B on Si's site next to interstitial Cu in diamond cubic Si (Fd-3m) (charge 0, atom: Cu with 1 B at 2.10 Å and 9 Si at 2.47 to 2.90 Å, part of the defect) was studied in r2SCAN ΔSCF (remark: such values missed their lab check, which had only other elements; one k-point can split like atoms by about 0.3 eV), where its Cu 2p BE shift referenced to the Cu_i defect with charge +1 equals -0.34 eV, its initial-state term of ΔEB(Cu 2p) (reference: interstitial Cu, defect charge +1) equals -0.23 eV and its final-state contribution to the Cu 2p core-level shift relative to interstitial Cu in charge state +1 equals -0.11 eV.